* rhombohedral ScInO3 (space group R32), -1.5% biaxial strain in the (0001) plane: MACE-MPA-0 (machine-learned potential) volume 12.4 Å³/atom
* SnGe (space group Pmma): GFN1-xTB (tight binding) volume 28.3 Å³/atom